Computed values

* gamma''-NbNi3 in I4/mmm, ε_[001] = -1%, uniaxial: DFT (r2SCAN) avg. transverse strain εT 0.348 %